With r²SCAN+rVV10, we obtain for monoclinic (P21/c) HfO2 with Er on 6.25% of the cation sites and compensating vacancies on 1.56% of the O sites (clamped to the polar phase's (001) plane at +2% biaxial strain, in its own lowest orientation, one quasi-random Hf30Er2O63 cell) a volume per cation site of 34.81 Å³ and a mean in-plane stress (positive if tensile) of -0.1 GPa. With CCSD(T)//ωB97X-D3(BJ), we obtain for the gas-phase dissociative ionization e⁻ + GeHMe → GeH + CH3⁺ + 2 e⁻ (remark: not checked against measurements) a thermochemical threshold energy at 0 K of 12.49 eV. Calculations on polar orthorhombic HfO2 (space group Pca2₁) ((111) film, +2% biaxial strain, single domain, axis 1 = long axis, axis 3 ∥ P (fluorite reference)) with DFT (PBEsol) (remark: not checked against measurements) yield an elastic constant C11 of 317 GPa, an elastic constant C22 of 381 GPa, an elastic constant C33 of 378 GPa, an elastic constant C23 of 116 GPa, an elastic constant C13 of 87 GPa and an elastic constant C12 of 114 GPa. With r²SCAN on r²SCAN+rVV10 geometries, we obtain for a surface Ru atom (bonded to H and 9 Ru; level with the adsorbate-free surface's top heavy atom; one of 2 alike) beside reacted (benzene)(1,3-cyclohexadiene)ruthenium (split into C12H13Ru (on Ru) and H (on Ru)) on clean Ru(0001) (coverage 0.99 × 10¹⁴ cm⁻²) (remark: other products may be lower) a Bader charge of Ru (ground state) of 0.01 e and a Bader charge of Ru (with the core hole, counting its charge) of -0.28 e. With LAK + Landauer transport, we obtain for the Σ3 (112) symmetric tilt grain boundary about the [1-10] axis in CsCl-type RuAl, with an interstitial C (segregant areal density 2.29 nm^-2) (remark: the same calculation in r2SCAN missed its lab check on pure metals' clean boundaries) a specific resistance added to the clean boundary's of 0.179 fΩ m², a specific resistance of 0.877 fΩ m², a mean electron reflection probability of 54.5 % and a Landauer conductance per area of 0.6215 ×10¹⁵ S/m². Calculations on the surface step Ta(CH3)3Cl2* + H* ⟶ Ta(CH3)2Cl2* + CH4* on Al3Ta(110) terminated by Al with r²SCAN+rVV10//rev-vdW-DF2 (remark: the same calculation in rev-vdW-DF2 missed its lab check; an adsorbed state has a lower form, perhaps behind a barrier; a lower minimum lies just before the saddle) yield an activation barrier from the separately adsorbed reactants of 0.12 eV. With HSE06 on r²SCAN geometries, we obtain for an extra Ru atom in OSG (SiCOH) with a CH3:Si ratio of 1:3 (q = +1 e, Fermi level in mid-gap, arithmetic mean over the global-minimum sites of the cells) (remark: not checked against measurements; the glass is a bond-switching model) a solution energy (against a free Ru atom) of -1.25 eV. With ωB97M-V//r²SCAN+rVV10, we obtain for MeSO3H adsorbed on amorphous Si3N4 with 4.3 NH2 and 4.3 NH per nm² (coverage 0.86 per nm², reacted: split into CH3SO3 (on Si) and H (on N), 1 O-H bond opened) (remark: not checked against measurements; one small patch, and a learned potential made the glass; the surface is metastable, as it has a lower form; other products may be lower) a reactive adsorption energy from the gas (negative if exothermic) of -1.92 eV. Calculations on an O atom (bonded to 2 Ga and 1 Zn; 2.98 Å from the defect) at an O vacancy (charge 0; the missing O was bonded to 3 Ga; nearest metals Ga at 1.4 Å, Ga at 1.7 Å, Ga at 1.9 Å, Zn at 3.5 Å and Zn at 3.5 Å) in amorphous indium gallium zinc oxide with an atomic ratio of In:Ga:Zn = 1:3:2 with LAK on r²SCAN geometries (remark: such values missed their lab check; a learned potential made the glass) yield a quadrupole coupling C_Q of ¹⁷O of 5.10 MHz. Calculations on the reaction MoO2(acac)2* → MoO2(CH3C(O)CC(CH3)O)(acac)* + H* on Mo(110) precovered with 9.1 H per nm² (1.75 nm² cell, acac: acetylacetonate) with harmonic transition-state theory on RPBE//rev-vdW-DF2 (remark: may be too fast, as any rise to the separated fragments isn't counted) yield a log10 of the forward rate constant in s⁻¹ (200 °C) of 7.4, a log10 of the forward rate constant in s⁻¹ (300 °C) of 8.3, a log10 of the forward rate constant in s⁻¹ (400 °C) of 9.0 and a log10 of the reaction probability per collision from the gas (300 °C, if the layer doesn't block it) of 0.0. Calculations on the gas-phase dissociation AsCl2(NHMe)⁻ → AsCl(NHMe)⁻ + Cl with ωB97M-V//ωB97X-D3(BJ) (remark: not checked against measurements) yield a dissociation energy at 0 K of 3.35 eV. Calculations on the reaction Si-CH3 + HF → Si-F + CH4 of one molecule with one Si-CH3 bond in hydrogenated a-SiC containing 42 atom % H (Si40C44H60 supercell) (at one 1.88 Å bond picked for a low transition state, with the attacked Si bonded to 2 C and 2 Si, and the leaving C to 3 H and 1 Si at angles of 108°, 109° and 114° to the bond) with rev-vdW-DF2 on r²SCAN+rVV10 geometries (remark: the same calculation in r2SCAN+rVV10 missed its lab check on reaction energies; the glass is a bond-switching model) yield a reaction energy (from the free gas and the empty glass, with the by-product removed to the gas, negative if favourable) of -1.63 eV.